Relaxed structures from a DFT study of interstitial H in amorphous In-Ti oxide (In:Ti = 5:1)

They can include metastable forms and reference structures, such as a clean host or a free molecule. Learned potentials proposed many of the starting structures, and made any amorphous part.

A periodic cell (HIn50O95Ti10, net moment 1 μB), relaxed in r2SCAN:
156
Lattice="12.5482 0 0 0 12.5482 0 0 0 12.5482" pbc="T T T"
O 1.611 1.309 0.046
Ti 9.474 0.987 0.053
O 7.348 1.369 0.2
In 2.706 12.058 0.21
In 1.87 8.498 0.258
In 8.332 8.87 0.316
O 11.404 1.43 0.356
O 11.02 4.915 0.367
Ti 0.423 5.382 0.375
O 9.011 6.844 0.427
O 1.918 6.395 0.566
O 11.761 7.475 0.645
Ti 5.314 9.441 0.554
O 11.798 10.917 0.58
In 5.891 12.472 0.738
O 3.948 8.136 0.847
O 7.009 10.537 0.781
O 9.4 2.909 0.922
O 4.091 0.97 1.078
In 7.167 5.822 1.119
O 4.361 10.856 1.098
O 6.579 8.016 1.38
O 5.008 5.712 1.515
O 9.318 0.21 1.71
In 11.274 3.135 1.899
O 3.271 3.439 1.925
In 11.412 9.335 1.871
In 12.145 12.497 1.906
In 10.31 6.266 1.97
In 7.871 2.093 2.13
O 0.278 4.576 2.147
O 9.292 9.501 2.103
O 1.677 12.108 2.124
O 1.064 8.977 2.171
O 7.017 3.992 2.438
O 6.731 0.3 2.707
In 8.188 11.2 2.664
In 3.968 7.258 2.79
In 5.009 4.004 2.9
In 3.244 1.14 2.959
O 8.28 6.294 2.961
O 11.487 1.465 3.211
O 2.2 6.362 3.321
O 11.123 7.698 3.315
In 2.184 10.453 3.271
O 10.296 4.506 3.355
In 1.947 4.282 3.467
In 7.11 7.947 3.539
O 3.796 9.189 3.536
O 11.789 10.916 3.493
O 1.695 2.204 3.745
O 6.738 9.996 3.723
In 0.679 7.583 3.846
O 4.983 2.103 4.045
O 3.567 11.935 4.126
O 8.363 2.307 4.238
In 8.261 4.629 4.314
O 5.357 6.951 4.352
O 3.891 4.575 4.599
In 6.697 0.947 4.736
In 10.078 1.062 4.713
O 8.579 12.052 4.675
In 4.998 10.428 4.758
O 1.086 9.4 4.928
In 11.384 4.605 5.189
In 10.211 7.613 5.24
O 8.142 7.928 5.322
Ti 12.3 10.869 5.273
O 0.987 12.253 5.283
O 0.914 4.145 5.449
O 12.238 6.574 5.42
In 0.696 1.904 5.507
O 6.677 4.757 5.619
H 6.67 9.608 5.604
O 11.126 2.572 5.792
In 4.429 2.957 5.941
O 9.691 5.649 5.927
Ti 4.506 6.139 5.912
O 10.851 9.453 5.985
O 5.551 12.259 6.01
O 2.796 6.851 6.081
O 10.947 12.099 6.052
In 2.99 12.152 6.198
O 3.662 10.21 6.329
In 9.173 10.896 6.405
O 2.779 1.753 6.456
O 6.308 2.123 6.691
In 2.192 8.875 6.772
In 1.126 5.721 6.909
O 4.462 4.61 7.219
O 5.131 7.218 7.223
In 7.033 7.968 7.159
O 0.411 10.54 7.28
In 7.143 4.038 7.499
O 8.512 9.329 7.549
O 7.968 12.302 7.488
O 0.381 1.615 7.616
Ti 6.343 0.441 7.675
O 0.674 7.661 7.726
In 11.001 2.779 8.033
O 9.142 3.756 7.976
O 11.901 4.775 7.964
In 11.651 9.071 8.082
In 11.938 12.241 8.108
In 9.863 5.727 8.211
O 2.277 12.251 8.216
Ti 2.255 1.51 8.415
O 7.682 6.266 8.365
O 10.339 0.923 8.514
O 5.201 11.892 8.746
O 4.03 2.066 8.758
O 2.119 5.418 8.835
O 2.782 9.112 8.83
O 6.081 9.216 8.796
O 10.396 7.635 8.988
O 10.505 10.673 8.964
In 4.217 4.369 9.301
O 6.774 1.262 9.377
O 6.378 4.125 9.433
In 8.746 0.301 9.601
In 4.496 8.12 9.557
In 8.884 9.179 9.561
In 1.311 7.48 9.722
O 1.591 2.476 9.817
In 1.873 10.809 9.82
In 0.607 4.389 9.905
Ti 6.048 10.679 9.97
O 0.19 9.313 10.061
O 7.808 10.942 10.08
Ti 4.668 0.74 10.173
O 11.494 3.09 10.248
O 0.137 12.203 10.175
Ti 7.246 6.062 10.257
O 9.422 5.549 10.363
O 5.315 6.365 10.351
O 3.08 0.007 10.615
O 7.683 7.74 10.761
O 8.911 2.134 10.92
O 12.546 6.213 10.872
In 6.872 2.764 11.041
O 2.919 7.593 10.992
In 11.36 10.73 11.084
In 0.147 1.557 11.182
O 5.62 12.054 11.243
O 3.569 4.401 11.263
O 5.27 9.424 11.278
O 4.895 2.119 11.358
In 10.618 7.071 11.36
O 9.822 12.256 11.384
In 9.89 3.875 11.473
O 9.929 9.133 11.452
O 7.246 4.817 11.813
O 2.004 10.324 11.885
O 0.992 3.943 12.06
In 3.932 6.174 12.22
In 3.075 2.773 12.473

A periodic cell (HIn50O95Ti10, net moment 1 μB), relaxed in HSE06:
156
Lattice="12.5482 0 0 0 12.5482 0 0 0 12.5482" pbc="T T T"
Ti 9.491 1.014 0.03
O 7.342 1.382 0.187
In 2.713 12.056 0.228
O 11.418 1.426 0.336
O 11.024 4.939 0.342
In 1.84 8.497 0.293
Ti 0.414 5.353 0.358
In 8.332 8.867 0.366
O 8.972 6.841 0.458
O 1.877 6.403 0.605
Ti 5.308 9.444 0.602
O 11.768 10.907 0.595
O 11.718 7.495 0.668
In 5.9 12.48 0.72
O 6.999 10.523 0.849
O 9.417 2.918 0.909
O 3.925 8.151 0.874
O 4.1 0.957 1.107
In 7.149 5.785 1.106
O 4.376 10.861 1.103
O 6.563 8.034 1.446
O 4.998 5.723 1.518
O 9.315 0.239 1.669
In 11.267 3.116 1.912
O 3.28 3.447 1.918
In 11.404 9.328 1.885
In 12.14 12.481 1.903
In 10.301 6.26 1.977
In 7.871 2.087 2.1
O 0.282 4.531 2.101
O 9.295 9.536 2.114
O 1.669 12.101 2.121
O 1.06 8.968 2.207
O 6.99 3.964 2.419
In 8.233 11.238 2.638
O 6.745 0.265 2.7
In 3.895 7.284 2.797
In 4.997 4.016 2.92
In 3.24 1.162 2.974
O 8.263 6.241 2.975
O 11.472 1.439 3.192
O 11.09 7.698 3.331
In 2.168 10.452 3.276
O 10.306 4.507 3.353
O 2.159 6.376 3.363
In 1.927 4.286 3.454
In 7.007 7.79 3.547
O 3.86 9.256 3.525
O 11.778 10.894 3.509
O 1.692 2.221 3.752
In 0.635 7.599 3.891
O 6.784 9.964 3.961
O 4.984 2.091 4.054
O 8.374 2.275 4.205
O 3.485 11.978 4.189
In 8.262 4.561 4.294
O 5.286 6.843 4.28
O 3.864 4.532 4.611
In 6.716 0.955 4.718
In 10.091 1.049 4.711
H 7.387 9.77 4.707
O 8.617 12.007 4.665
In 4.924 10.54 4.792
O 1.104 9.424 4.941
In 11.35 4.648 5.202
In 10.136 7.66 5.226
O 8.059 8.134 5.292
Ti 12.256 10.855 5.278
O 0.885 12.286 5.261
O 0.88 4.18 5.436
In 0.67 1.956 5.503
O 12.208 6.603 5.455
O 6.706 4.686 5.618
O 11.106 2.597 5.774
O 9.658 5.718 5.929
Ti 4.451 6.099 5.903
In 4.415 2.925 5.954
O 10.836 9.462 6.001
O 5.726 12.16 5.972
O 2.782 6.858 6.119
O 10.946 12.111 6.075
In 2.758 12.109 6.225
O 2.75 1.735 6.445
O 3.625 10.251 6.363
In 9.213 10.947 6.491
O 6.284 2.086 6.685
In 2.2 8.869 6.81
In 1.097 5.74 6.916
O 5.208 7.223 7.026
O 4.404 4.604 7.219
In 7.073 7.934 7.229
O 0.401 10.548 7.254
In 7.175 3.986 7.491
O 7.999 12.354 7.516
O 0.369 1.626 7.597
O 8.455 9.376 7.568
Ti 6.347 0.421 7.674
O 0.684 7.679 7.752
In 11.017 2.768 8.018
O 9.172 3.76 7.965
O 11.91 4.776 7.979
In 11.665 9.075 8.085
In 11.972 12.253 8.126
In 9.879 5.729 8.214
O 2.176 12.255 8.26
Ti 2.279 1.511 8.392
O 7.707 6.243 8.365
O 10.375 0.923 8.552
O 4.077 1.801 8.679
O 5.274 11.835 8.75
O 6.046 9.178 8.83
O 2.116 5.47 8.858
O 2.768 9.122 8.88
O 10.391 7.643 8.971
O 10.518 10.663 8.952
In 4.258 4.647 9.312
O 6.791 1.25 9.367
O 6.368 4.119 9.398
In 8.752 0.324 9.602
In 8.914 9.165 9.562
In 4.462 8.208 9.712
O 1.639 2.487 9.778
In 1.293 7.492 9.751
In 0.625 4.392 9.893
In 1.853 10.806 9.879
Ti 6.106 10.664 9.984
O 0.178 9.324 10.074
O 7.845 10.923 10.063
Ti 4.676 0.681 10.158
O 11.533 3.084 10.246
Ti 7.261 6.057 10.248
O 5.295 6.382 10.243
O 0.122 12.196 10.209
O 9.42 5.547 10.374
O 3.137 12.45 10.648
O 7.671 7.706 10.742
O 8.902 2.157 10.923
O 12.535 6.216 10.88
In 6.848 2.764 11.011
O 2.895 7.575 11.043
In 11.334 10.734 11.098
In 0.179 1.559 11.17
O 5.687 12.026 11.234
O 4.888 2.066 11.328
O 3.641 4.403 11.275
O 5.316 9.426 11.337
In 9.932 3.865 11.448
In 10.606 7.061 11.391
O 9.809 12.271 11.382
O 9.904 9.119 11.466
O 7.191 4.832 11.783
O 1.984 10.313 11.936
O 1.029 3.967 12.029
In 3.861 6.148 12.294
O 1.66 1.318 12.546
In 3.13 2.761 12.465

A periodic cell (HIn50O95Ti10, charge -1), relaxed in r2SCAN:
156
Lattice="12.5482 0 0 0 12.5482 0 0 0 12.5482" pbc="T T T"
O 1.613 1.306 0.044
Ti 9.473 0.988 0.055
O 7.348 1.374 0.193
In 2.708 12.051 0.211
In 1.902 8.499 0.264
In 8.342 8.862 0.289
O 11.41 1.43 0.364
O 11.028 4.902 0.37
Ti 0.431 5.385 0.372
O 9.037 6.835 0.417
O 1.927 6.391 0.563
O 11.783 7.463 0.635
Ti 5.338 9.447 0.559
O 11.817 10.926 0.573
O 7.025 10.543 0.697
In 5.891 12.471 0.738
O 9.402 2.905 0.929
O 3.962 8.133 0.87
O 4.09 0.976 1.072
In 7.181 5.832 1.115
O 4.362 10.855 1.1
O 6.6 8.001 1.333
O 5.022 5.712 1.532
O 9.31 0.198 1.702
In 11.279 3.135 1.897
O 3.282 3.448 1.921
In 11.428 9.337 1.856
In 12.156 12.497 1.913
In 10.317 6.269 1.967
In 7.87 2.096 2.132
O 0.287 4.572 2.146
O 9.312 9.5 2.066
O 1.688 12.098 2.131
O 1.082 8.992 2.167
O 7.027 3.998 2.445
In 8.159 11.177 2.636
O 6.731 0.329 2.689
In 4.001 7.25 2.82
In 5.017 4.004 2.908
In 3.259 1.115 2.965
O 8.277 6.315 2.961
O 11.485 1.465 3.218
O 2.216 6.354 3.311
O 11.151 7.699 3.296
In 2.236 10.45 3.287
O 10.296 4.511 3.352
In 1.957 4.277 3.467
In 7.136 8.015 3.536
O 6.653 10.02 3.519
O 11.773 10.926 3.486
O 3.784 9.145 3.602
O 1.706 2.196 3.734
In 0.703 7.586 3.831
O 4.987 2.101 4.043
O 3.621 11.915 4.114
O 8.358 2.299 4.243
In 8.258 4.647 4.309
O 5.387 6.958 4.402
O 3.898 4.573 4.605
In 6.686 0.916 4.728
In 10.062 1.05 4.713
O 8.553 12.033 4.664
In 5.075 10.313 4.847
O 1.065 9.402 4.917
In 11.383 4.605 5.19
In 10.234 7.62 5.218
O 8.219 8.047 5.279
Ti 12.298 10.867 5.26
O 0.986 12.256 5.273
O 0.911 4.137 5.442
O 12.251 6.57 5.404
In 0.683 1.896 5.488
O 6.678 4.766 5.623
O 11.115 2.571 5.787
In 4.439 2.947 5.937
O 9.691 5.657 5.916
Ti 4.521 6.141 5.949
H 6.128 9.395 6.048
O 10.88 9.457 5.981
O 10.927 12.091 6.043
O 5.518 12.285 6.034
O 2.8 6.854 6.084
In 3.02 12.175 6.166
O 3.58 10.234 6.321
O 2.77 1.764 6.441
In 9.151 10.853 6.368
O 6.324 2.127 6.692
In 2.164 8.882 6.774
In 1.132 5.722 6.902
In 6.972 8.074 7.08
O 4.456 4.578 7.226
O 5.11 7.135 7.335
O 0.407 10.551 7.29
In 7.134 4.047 7.501
O 7.961 12.277 7.476
O 0.37 1.615 7.604
O 8.563 9.3 7.561
Ti 6.348 0.437 7.673
O 0.663 7.658 7.727
In 10.991 2.791 8.032
O 9.136 3.775 7.973
O 11.896 4.78 7.951
In 11.643 9.081 8.083
In 11.919 12.245 8.1
In 9.845 5.753 8.195
O 2.288 12.266 8.21
Ti 2.243 1.513 8.392
O 7.674 6.313 8.365
O 10.325 0.935 8.502
O 4.025 2.062 8.75
O 2.119 5.412 8.83
O 2.784 9.1 8.835
O 6.095 9.213 8.836
O 5.208 11.889 8.758
O 10.421 7.633 9.007
O 10.514 10.687 8.982
In 4.208 4.328 9.303
O 6.782 1.268 9.375
O 6.373 4.137 9.435
In 4.507 8.09 9.536
In 8.747 0.293 9.599
In 8.882 9.175 9.563
In 1.32 7.488 9.722
O 1.588 2.478 9.806
In 1.878 10.812 9.807
In 0.602 4.391 9.899
Ti 6.049 10.675 9.99
O 0.198 9.318 10.054
O 7.812 10.945 10.088
Ti 4.662 0.733 10.168
O 11.488 3.097 10.249
Ti 7.261 6.082 10.243
O 0.142 12.216 10.166
O 9.43 5.556 10.351
O 5.349 6.38 10.416
O 3.08 12.546 10.622
O 7.709 7.754 10.779
O 8.917 2.136 10.918
O 0.01 6.212 10.869
In 6.874 2.765 11.038
O 2.931 7.582 10.991
In 11.371 10.738 11.08
In 0.147 1.565 11.182
O 5.616 12.068 11.247
O 4.89 2.128 11.341
O 3.573 4.408 11.268
In 10.634 7.077 11.346
O 5.248 9.428 11.287
O 9.954 9.136 11.446
O 9.833 12.264 11.382
In 9.869 3.888 11.479
O 7.289 4.804 11.815
O 2.004 10.321 11.878
O 0.995 3.942 12.055
In 3.955 6.181 12.231
In 3.079 2.774 12.475

A periodic cell (HIn50O95Ti10, charge -1), relaxed in HSE06:
156
Lattice="12.5482 0 0 0 12.5482 0 0 0 12.5482" pbc="T T T"
Ti 9.476 0.993 0.057
O 7.354 1.387 0.19
In 2.721 12.053 0.221
In 1.934 8.507 0.291
In 8.351 8.86 0.298
O 11.422 1.416 0.36
O 11.031 4.897 0.376
Ti 0.427 5.383 0.369
O 9.021 6.833 0.431
O 1.909 6.403 0.562
Ti 5.356 9.453 0.567
O 11.805 10.913 0.577
O 11.743 7.449 0.663
O 7.029 10.536 0.701
In 5.906 12.48 0.719
O 9.419 2.888 0.932
O 3.975 8.139 0.877
O 4.098 0.962 1.095
In 7.163 5.845 1.112
O 4.389 10.858 1.085
O 6.604 8.014 1.343
O 5.014 5.717 1.521
O 9.303 0.184 1.667
In 11.28 3.131 1.897
O 3.291 3.457 1.907
In 11.428 9.324 1.857
In 12.15 12.476 1.911
In 10.303 6.273 1.972
O 9.327 9.522 2.045
In 7.869 2.104 2.117
O 0.301 4.541 2.123
O 1.685 12.09 2.127
O 1.077 8.986 2.177
O 7.016 3.995 2.439
In 8.155 11.17 2.632
O 6.747 0.33 2.671
In 3.981 7.263 2.824
In 5.014 4.008 2.897
In 3.27 1.106 2.98
O 8.253 6.313 2.961
O 11.479 1.452 3.196
O 10.302 4.523 3.35
O 2.201 6.365 3.323
O 11.143 7.693 3.311
In 2.221 10.448 3.298
In 1.961 4.28 3.453
O 11.781 10.911 3.499
In 7.102 8 3.574
O 3.787 9.17 3.597
O 6.674 10.013 3.553
O 1.74 2.206 3.756
In 0.691 7.596 3.851
O 4.997 2.094 4.035
O 8.368 2.292 4.221
O 3.584 11.925 4.154
In 8.255 4.654 4.303
O 5.363 6.919 4.373
O 3.896 4.55 4.586
O 8.582 12.037 4.643
In 6.707 0.924 4.702
In 10.073 1.05 4.701
O 1.07 9.41 4.933
In 5.07 10.345 4.855
In 11.379 4.615 5.188
In 10.225 7.622 5.227
O 8.209 8.001 5.296
Ti 12.271 10.856 5.269
O 0.93 12.272 5.264
O 0.898 4.151 5.433
O 12.251 6.577 5.416
In 0.68 1.918 5.483
O 6.702 4.731 5.633
O 11.117 2.575 5.773
In 4.428 2.927 5.916
O 9.704 5.657 5.916
Ti 4.515 6.116 5.947
H 6.059 9.3 6.001
O 10.869 9.457 5.984
O 10.916 12.09 6.043
O 5.638 12.243 6.002
O 2.806 6.847 6.106
In 2.883 12.139 6.174
O 3.566 10.254 6.331
O 2.775 1.735 6.448
In 9.144 10.881 6.365
O 6.298 2.118 6.694
In 2.204 8.857 6.787
In 1.122 5.727 6.908
In 6.969 8.081 7.092
O 4.403 4.55 7.204
O 5.156 7.076 7.281
O 0.392 10.574 7.272
In 7.136 4.026 7.508
O 8 12.328 7.478
Ti 6.371 0.429 7.642
O 0.367 1.61 7.583
O 8.507 9.362 7.557
O 0.688 7.671 7.737
In 10.988 2.792 8.023
O 9.135 3.78 7.975
O 11.886 4.772 7.955
In 11.67 9.089 8.082
In 11.915 12.246 8.111
In 9.835 5.753 8.203
O 2.267 12.28 8.245
Ti 2.224 1.518 8.38
O 7.681 6.322 8.391
O 10.346 0.944 8.532
O 3.993 2.057 8.78
O 2.089 5.404 8.833
O 6.046 9.22 8.835
O 5.249 11.906 8.75
O 10.415 7.646 8.948
O 2.79 9.105 8.858
O 10.537 10.671 8.99
In 4.181 4.277 9.28
O 6.792 1.287 9.356
O 6.338 4.151 9.419
In 8.912 9.174 9.542
In 8.739 0.328 9.603
In 4.499 8.134 9.635
In 1.314 7.493 9.735
O 1.558 2.474 9.777
In 1.877 10.81 9.84
In 0.581 4.397 9.899
Ti 6.078 10.683 9.977
O 7.825 10.94 10.049
O 0.21 9.328 10.054
Ti 4.681 0.72 10.163
Ti 7.248 6.111 10.25
O 0.139 12.211 10.179
O 11.493 3.095 10.257
O 9.457 5.567 10.362
O 5.371 6.429 10.464
O 3.14 12.492 10.64
O 7.733 7.765 10.762
O 8.907 2.164 10.926
O 12.545 6.228 10.87
In 6.871 2.784 11.022
O 2.918 7.576 11.009
In 11.358 10.745 11.083
In 0.151 1.562 11.18
O 5.668 12.077 11.226
O 4.906 2.105 11.341
O 3.601 4.396 11.257
O 5.276 9.456 11.302
In 10.623 7.074 11.368
O 9.958 9.126 11.438
O 9.823 12.286 11.372
In 9.886 3.892 11.474
O 7.28 4.825 11.803
O 2.005 10.32 11.905
O 1.003 3.975 12.039
In 3.939 6.163 12.236
O 1.651 1.313 12.546
In 3.111 2.768 12.474

A periodic cell (HIn50O95Ti10, charge +1), relaxed in r2SCAN:
156
Lattice="12.5482 0 0 0 12.5482 0 0 0 12.5482" pbc="T T T"
Ti 9.491 0.954 0.041
O 1.649 1.284 0.002
O 7.36 1.326 0.174
In 1.927 8.551 0.204
In 2.77 12.076 0.176
O 11.423 1.398 0.333
In 8.344 8.867 0.317
O 11.021 4.886 0.376
Ti 0.421 5.397 0.386
O 8.986 6.833 0.406
O 1.901 6.437 0.539
O 11.876 10.88 0.545
O 11.725 7.442 0.641
Ti 5.345 9.424 0.554
In 5.911 12.445 0.718
O 7.024 10.533 0.754
O 9.41 2.872 0.899
O 3.959 8.13 0.852
O 4.116 0.949 1.063
In 7.157 5.815 1.124
O 4.386 10.821 1.158
O 6.582 8.022 1.392
O 5.002 5.7 1.519
O 9.326 0.175 1.687
In 11.427 9.309 1.841
In 11.285 3.127 1.883
O 3.279 3.391 1.938
In 12.167 12.476 1.879
In 10.3 6.255 1.956
In 7.879 2.067 2.109
O 1.092 8.956 2.118
O 9.318 9.497 2.084
O 1.712 12.107 2.086
O 0.293 4.578 2.156
O 7.022 3.968 2.421
O 6.729 0.274 2.707
In 8.201 11.179 2.67
In 3.987 7.267 2.795
In 3.245 1.163 2.932
In 5.02 3.992 2.912
O 8.288 6.284 2.957
O 11.494 1.443 3.166
In 2.169 10.436 3.218
O 10.309 4.489 3.345
O 2.229 6.35 3.314
O 11.139 7.686 3.302
In 1.957 4.266 3.477
O 11.843 10.873 3.465
In 7.133 7.939 3.561
O 3.799 9.201 3.591
O 1.716 2.186 3.8
In 0.687 7.552 3.813
O 6.849 9.975 3.804
O 4.985 2.082 4.06
O 3.534 11.926 4.139
O 8.399 2.302 4.213
In 8.283 4.606 4.301
O 5.374 6.932 4.341
O 3.898 4.561 4.605
In 5.081 10.548 4.551
In 6.74 0.973 4.731
In 10.124 1.058 4.7
O 8.612 12.071 4.665
O 1.149 9.378 4.908
In 11.408 4.576 5.174
In 10.224 7.574 5.223
O 8.16 7.913 5.345
Ti 12.3 10.853 5.261
O 0.987 12.226 5.274
O 12.261 6.553 5.402
O 0.943 4.134 5.468
In 0.766 1.91 5.6
O 6.699 4.711 5.605
O 11.183 2.54 5.799
O 9.715 5.614 5.92
Ti 4.51 6.132 5.903
In 4.42 2.945 5.963
O 10.828 9.425 5.973
O 10.967 12.065 6.038
O 5.631 12.177 5.954
O 2.8 6.852 6.091
In 2.979 12.171 6.153
O 3.844 10.136 6.362
In 9.165 10.869 6.363
O 2.82 1.709 6.526
O 6.309 2.08 6.689
In 2.125 8.829 6.749
In 1.134 5.694 6.919
O 4.48 4.625 7.212
O 5.17 7.228 7.182
In 7.097 7.879 7.16
H 4.36 10.144 7.193
O 0.403 10.456 7.239
In 7.174 4.008 7.488
O 8.002 12.297 7.494
Ti 6.364 0.399 7.649
O 8.403 9.388 7.56
O 0.43 1.562 7.688
O 0.64 7.616 7.738
In 11.036 2.74 8.045
O 9.171 3.71 7.966
O 11.922 4.747 7.976
In 11.627 9.03 8.073
O 2.252 12.118 8.089
In 11.964 12.211 8.079
In 9.889 5.682 8.204
O 7.703 6.196 8.34
O 10.364 0.885 8.512
Ti 2.335 1.405 8.594
O 2.812 9.094 8.743
O 5.941 9.293 8.707
O 5.179 11.895 8.693
O 4.055 2.138 8.754
O 2.131 5.433 8.851
O 10.353 7.62 8.966
O 10.508 10.64 8.959
In 4.241 4.418 9.299
O 6.74 1.214 9.397
O 6.406 4.098 9.423
In 4.497 8.083 9.549
In 8.758 0.283 9.59
In 8.873 9.202 9.552
In 1.304 7.445 9.721
In 1.874 10.793 9.735
O 1.603 2.499 9.852
In 0.616 4.383 9.916
Ti 5.991 10.668 9.969
Ti 4.731 0.825 10.133
O 0.222 9.297 10.062
O 7.742 10.947 10.103
O 0.154 12.175 10.147
Ti 7.263 6.025 10.242
O 2.992 0.268 10.301
O 11.509 3.07 10.251
O 5.304 6.325 10.303
O 9.416 5.514 10.357
O 7.669 7.724 10.68
O 8.919 2.108 10.898
O 12.525 6.201 10.866
O 2.925 7.612 10.974
In 6.902 2.773 11.051
In 11.369 10.711 11.063
In 0.153 1.525 11.161
O 3.571 4.413 11.26
In 10.595 7.053 11.345
O 5.312 9.363 11.275
O 5.374 11.993 11.254
O 4.925 2.142 11.378
O 9.923 9.12 11.436
O 9.83 12.221 11.366
In 9.916 3.843 11.466
O 7.228 4.818 11.813
O 2.18 10.371 11.777
O 1.006 3.956 12.081
In 3.919 6.175 12.229
In 3.067 2.794 12.454

A periodic cell (HIn50O95Ti10, charge +1), relaxed in HSE06:
156
Lattice="12.5482 0 0 0 12.5482 0 0 0 12.5482" pbc="T T T"
Ti 9.495 0.952 0.047
O 7.372 1.325 0.17
In 1.953 8.577 0.229
In 2.776 12.074 0.213
O 11.437 1.378 0.33
O 11.021 4.881 0.387
Ti 0.411 5.388 0.383
O 8.961 6.84 0.402
In 8.362 8.878 0.352
O 1.863 6.463 0.552
Ti 5.362 9.429 0.57
O 11.854 10.863 0.551
O 11.671 7.442 0.653
In 5.923 12.449 0.697
O 7.029 10.53 0.752
O 9.428 2.852 0.904
O 3.965 8.135 0.86
O 4.123 0.93 1.094
In 7.132 5.823 1.104
O 4.41 10.818 1.15
O 6.587 8.029 1.391
O 4.987 5.702 1.501
O 9.318 0.152 1.657
In 11.282 3.118 1.895
O 3.296 3.387 1.94
In 10.278 6.262 1.95
In 11.428 9.298 1.852
In 12.154 12.452 1.882
In 7.876 2.069 2.093
O 0.307 4.539 2.135
O 1.093 8.96 2.128
O 9.329 9.517 2.093
O 1.701 12.097 2.096
O 7.009 3.959 2.404
O 6.74 0.282 2.694
In 8.187 11.177 2.681
In 3.964 7.284 2.795
In 5.022 4.009 2.918
O 8.269 6.271 2.936
In 3.27 1.165 2.963
O 11.477 1.423 3.148
O 10.317 4.501 3.349
O 2.222 6.349 3.325
O 11.147 7.669 3.304
In 2.146 10.442 3.251
In 1.959 4.26 3.472
O 11.856 10.854 3.484
In 7.109 7.92 3.566
O 3.781 9.216 3.603
O 1.749 2.189 3.832
In 0.691 7.557 3.826
O 6.809 9.957 3.78
O 4.994 2.087 4.071
O 8.41 2.284 4.188
O 3.519 11.931 4.18
In 8.292 4.595 4.271
O 5.363 6.878 4.278
O 3.9 4.543 4.602
In 5.068 10.552 4.572
In 6.746 0.981 4.712
In 10.132 1.05 4.697
O 8.63 12.059 4.654
O 1.146 9.376 4.931
In 11.407 4.58 5.182
In 10.246 7.575 5.219
O 8.191 7.919 5.31
Ti 12.277 10.845 5.28
O 0.948 12.224 5.277
O 12.274 6.554 5.404
O 0.935 4.145 5.468
In 0.779 1.928 5.619
O 6.751 4.666 5.598
O 11.192 2.537 5.785
O 9.742 5.63 5.929
Ti 4.492 6.128 5.888
O 5.718 12.153 5.937
In 4.422 2.94 5.973
O 10.814 9.422 5.986
O 10.953 12.054 6.04
O 2.8 6.856 6.12
In 2.894 12.151 6.173
O 3.826 10.161 6.387
In 9.152 10.87 6.364
O 2.84 1.687 6.548
O 6.304 2.068 6.691
In 2.129 8.821 6.772
In 1.126 5.702 6.929
O 5.242 7.254 7.025
In 7.159 7.831 7.125
O 4.467 4.643 7.194
H 4.351 10.15 7.209
O 0.379 10.458 7.236
In 7.211 3.985 7.479
O 8.029 12.318 7.497
Ti 6.388 0.389 7.622
O 8.346 9.411 7.558
O 0.428 1.554 7.68
O 0.64 7.623 7.755
In 11.052 2.729 8.042
O 9.2 3.704 7.958
O 11.928 4.737 7.984
In 11.629 9.031 8.086
O 2.21 12.118 8.109
In 11.97 12.213 8.087
In 9.902 5.672 8.212
O 7.721 6.168 8.312
O 10.382 0.884 8.535
Ti 2.356 1.407 8.623
O 5.858 9.326 8.726
O 5.206 11.931 8.683
O 4.049 2.171 8.777
O 2.789 9.088 8.774
O 2.111 5.443 8.862
O 10.336 7.624 8.936
O 10.51 10.622 8.97
In 4.256 4.453 9.29
O 6.754 1.226 9.386
O 6.416 4.1 9.398
In 8.865 9.202 9.537
In 8.756 0.307 9.594
In 1.289 7.449 9.739
In 4.478 8.138 9.653
O 1.579 2.497 9.829
In 1.854 10.796 9.75
In 0.612 4.387 9.918
Ti 5.994 10.688 9.959
Ti 4.758 0.846 10.117
O 0.217 9.301 10.078
O 7.735 10.949 10.072
Ti 7.238 6.02 10.21
O 5.286 6.329 10.223
O 0.142 12.166 10.164
O 3.024 0.304 10.256
O 11.527 3.063 10.262
O 9.427 5.507 10.363
O 7.653 7.696 10.603
O 8.919 2.131 10.91
O 12.505 6.207 10.871
In 6.912 2.792 11.039
O 2.905 7.605 11.006
In 11.341 10.712 11.068
In 0.166 1.516 11.165
O 5.368 12.004 11.237
O 3.604 4.402 11.264
O 5.337 9.385 11.303
O 4.957 2.13 11.388
In 10.571 7.052 11.352
O 9.89 9.11 11.426
O 9.815 12.234 11.361
In 9.947 3.838 11.458
O 7.19 4.846 11.79
O 2.194 10.388 11.785
O 1.025 3.99 12.071
In 3.857 6.149 12.262
O 1.695 1.287 12.511
In 3.114 2.781 12.461
